DFT results

amorphous InGaZnO4 (cooled at 3 K/ps), O atom (bonded to 1 In, 2 Ga and 1 Zn; 2.96 Å from the defect) at interstitial H (charge -1; as H on metal; nearest metals Zn at 1.6 Å, Ga at 1.7 Å, Zn at 3.0 Å, Ga at 3.2 Å and In at 3.3 Å) | r²SCAN (remark: not checked against measurements; a learned potential made the glass; usually not the lowest form at this charge; without the cell's charged background, about 0.2 eV higher per unit of positive charge; with the core hole its sign may differ) | initial-state O 1s binding energy relative to the average for oxygen in the defect-free film 1.11 eV | initial-state ΔBE(O 1s) vs. the same atom without the defect 0.20 eV
In-Zn-O in the amorphous phase (In:Zn at. ratio 1:2), O atom (bonded to 3 Zn; to 1 In and 3 Zn without the defect; 3.32 Å from the defect) at interstitial H (charge -1; as H on metal; nearest metals Zn at 1.6 Å, In at 1.9 Å, Zn at 2.1 Å, Zn at 2.6 Å and Zn at 3.2 Å) | r²SCAN (remark: not checked against measurements; a learned potential made the glass; usually not the lowest form at this charge; without the cell's charged background, about 0.2 eV higher per unit of positive charge; with the core hole its sign may differ) | initial-state O 1s binding energy relative to the average for oxygen in the defect-free film -0.48 eV | initial-state ΔBE(O 1s) vs. the same atom without the defect -0.35 eV
amorphous In-Ga-Zn oxide (In:Ga:Zn = 1:4:1), O atom (bonded to 3 Ga; to 2 Ga and 1 Zn without the defect; 3.90 Å from the defect) at an O vacancy (charge +2; the missing O was bonded to 2 Ga and 1 Zn; nearest metals Ga at 1.6 Å, Ga at 2.4 Å, Zn at 2.7 Å, Ga at 3.0 Å and Ga at 3.5 Å) | r²SCAN (remark: not checked against measurements; a learned potential made the glass; includes a lasting rearrangement of the glass; without the cell's charged background, about 0.2 eV higher per unit of positive charge; with the core hole its sign may differ) | initial-state O 1s binding energy relative to the average for oxygen in the defect-free film 0.64 eV | initial-state ΔBE(O 1s) vs. the same atom without the defect 0.80 eV
amorphous Ga-Zn oxide (Ga:Zn = 1:1), O atom (neighbours Ga at 1.81 Å (which has 4 O), Zn at 1.92 Å (4 O), Zn at 2.01 Å (4 O); 3.58 Å from the defect) at an O vacancy holding one H (charge -1; as H on metal; the missing O was bonded to 2 Ga and 2 Zn; nearest metals Ga at 1.7 Å, Zn at 2.1 Å, Ga at 2.3 Å, Zn at 2.4 Å and Zn at 2.8 Å) | r²SCAN (remark: not checked against measurements; a learned potential made the glass; it may ionize in a larger cell; metals trap two of the electrons; without the cell's charged background, about 0.2 eV higher per unit of positive charge; with the core hole its sign may differ) | initial-state O 1s binding energy relative to the average for oxygen in the defect-free film -0.45 eV | initial-state ΔBE(O 1s) vs. the same atom without the defect -0.72 eV
In₂O₃ in the amorphous state, O atom (bonded to 3 In; 3.41 Å from the defect) at an O vacancy (charge +2; the missing O was bonded to 4 In; nearest metals In at 2.2 Å, In at 2.6 Å, In at 2.7 Å, In at 2.8 Å and In at 3.6 Å) | r²SCAN (remark: not checked against measurements; a learned potential made the glass; includes a lasting rearrangement of the glass; without the cell's charged background, about 0.2 eV higher per unit of positive charge; with the core hole its sign may differ) | initial-state O 1s binding energy relative to the average for oxygen in the defect-free film -0.26 eV | initial-state ΔBE(O 1s) vs. the same atom without the defect -0.01 eV
non-crystalline In–Ga–Zn oxide with [In]:[Ga]:[Zn] = 1:3:2, O atom (neighbours Ga at 1.88 Å (which has 5 O), Zn at 1.99 Å (4 O), Ga at 2.09 Å (4 O), In at 2.24 Å (6 O); 3.84 Å from the defect) at interstitial H (charge -1; as H on metal; nearest metals Ga at 1.8 Å, In at 1.9 Å, Ga at 3.1 Å, Ga at 3.3 Å and Ga at 3.3 Å) | r²SCAN (remark: not checked against measurements; a learned potential made the glass; usually not the lowest form at this charge; includes a lasting rearrangement of the glass; without the cell's charged background, about 0.2 eV higher per unit of positive charge; with the core hole its sign may differ) | initial-state O 1s binding energy relative to the average for oxygen in the defect-free film 0.10 eV | initial-state ΔBE(O 1s) vs. the same atom without the defect -0.58 eV
non-crystalline In–Ga–Zn oxide with [In]:[Ga]:[Zn] = 2:1:3, O atom (bonded to 3 Zn; 3.03 Å from the defect) at an O vacancy holding one H (charge -1; as H on metal; the missing O was bonded to 2 In and 2 Zn; nearest metals Zn at 1.5 Å, In at 1.7 Å, Zn at 2.1 Å, In at 2.5 Å and In at 3.5 Å) | r²SCAN (remark: not checked against measurements; a learned potential made the glass; it may ionize in a larger cell; metals trap two of the electrons, and in HSE06 such forms are almost never as stable as charge +1; without the cell's charged background, about 0.2 eV higher per unit of positive charge; with the core hole its sign may differ) | initial-state O 1s binding energy relative to the average for oxygen in the defect-free film -0.82 eV | initial-state ΔBE(O 1s) vs. the same atom without the defect -0.16 eV
Ga-Zn-O in the amorphous phase (Ga:Zn at. ratio 2:1), O atom (bonded to 3 Ga and 1 Zn; to 2 Ga and 2 Zn without the defect; 2.16 Å from the defect) at an O vacancy (charge +2; the missing O was bonded to 2 Ga and 1 Zn; nearest metals Ga at 2.1 Å, Zn at 2.1 Å, Ga at 2.5 Å, Zn at 2.8 Å and Ga at 3.1 Å) | r²SCAN (remark: not checked against measurements; a learned potential made the glass; includes a lasting rearrangement of the glass; without the cell's charged background, about 0.2 eV higher per unit of positive charge; with the core hole its sign may differ) | initial-state O 1s binding energy relative to the average for oxygen in the defect-free film 0.73 eV | initial-state ΔBE(O 1s) vs. the same atom without the defect 0.76 eV
In-Zn-O in the amorphous phase (In:Zn at. ratio 1:5), O atom (bonded to 4 Zn; 3.09 Å from the defect) at an O vacancy with one H 2.2 Å away (charge -1; as H on metal; the missing O was bonded to 4 Zn; the metals nearest to the vacant site are Zn at 1.6 Å, Zn at 1.6 Å, Zn at 1.9 Å, Zn at 2.3 Å and Zn at 3.4 Å) | r²SCAN (remark: not checked against measurements; a learned potential made the glass; it may ionize in a larger cell; metals trap two of the electrons, and in HSE06 such forms are almost never as stable as charge +1; without the cell's charged background, about 0.2 eV higher per unit of positive charge; with the core hole its sign may differ) | initial-state O 1s binding energy relative to the average for oxygen in the defect-free film -0.52 eV | initial-state ΔBE(O 1s) vs. the same atom without the defect -0.10 eV
non-crystalline In–Ga–Zn oxide with [In]:[Ga]:[Zn] = 2:3:1, O atom (bonded to 1 In, 1 Ga and 1 Zn; 2.84 Å from the defect) at an O vacancy holding two H (charge +2; as one H on metal and a hydroxyl; the missing O was bonded to 1 In and 2 Ga; nearest metals Ga at 1.9 Å, In at 2.1 Å, Ga at 2.5 Å, In at 3.1 Å and Ga at 3.5 Å) | r²SCAN (remark: not checked against measurements; a learned potential made the glass; without the cell's charged background, about 0.2 eV higher per unit of positive charge; with the core hole its sign may differ) | initial-state O 1s binding energy relative to the average for oxygen in the defect-free film -0.04 eV | initial-state ΔBE(O 1s) vs. the same atom without the defect 0.11 eV
amorphous In-Ga-Zn oxide (In:Ga:Zn = 5:1:3), O atom (bonded to 2 In, 1 Ga and 1 Zn; to 1 In, 1 Ga and 1 Zn without the defect; 3.07 Å from the defect) at an O vacancy (charge +2; the missing O was bonded to 2 In and 2 Zn; nearest metals Zn at 1.8 Å, Zn at 2.0 Å, In at 2.4 Å, In at 2.4 Å and Ga at 3.1 Å) | r²SCAN (remark: not checked against measurements; a learned potential made the glass; includes a lasting rearrangement of the glass; without the cell's charged background, about 0.2 eV higher per unit of positive charge; with the core hole its sign may differ) | initial-state O 1s binding energy relative to the average for oxygen in the defect-free film 0.53 eV | initial-state ΔBE(O 1s) vs. the same atom without the defect 0.05 eV
In-Ga-O in the amorphous phase (In:Ga at. ratio 3:1), O atom (neighbours Ga at 1.98 Å (which has 4 O), In at 2.15 Å (5 O), In at 2.22 Å (5 O), In at 2.27 Å (5 O); 2.7 Å from the defect) at an O vacancy (charge 0; the missing O was bonded to 4 In; nearest metals In at 1.5 Å, In at 2.2 Å, In at 2.2 Å, In at 2.5 Å and In at 3.7 Å) | r²SCAN (remark: not checked against measurements; a learned potential made the glass; with the core hole its sign may differ) | initial-state O 1s binding energy relative to the average for oxygen in the defect-free film 0.68 eV | initial-state ΔBE(O 1s) vs. the same atom without the defect 0.35 eV